DFT results

SCAN gives InGaNAs (space group R3m) (remark: doubtful: it includes the strain energy of another functional's geometry) a formation energy of -0.2 eV per atom.